{"compound": "hydroxylated (101) face of α-cristobalite SiO₂ with 4.9 OH nm⁻² present as single silanols", "system": "band of the antisymmetric Mo-Cl stretch of Cl bonded to Mo (the lower in wavenumber of 2 such; one mode per cell) at the reacting site before the step O-MoCl4* + AlEt3 → O-MoEtCl3* + AlEt2Cl (earlier: MoCl5 binds at O-H and loses Cl as HCl), 1.6 nm² supercell", "method": "PBEsol", "remark": "not checked against measurements; less sure, as it couples to atoms that were held", "I_IR per cell (E ⊥ surface) [km/mol]": 3.8}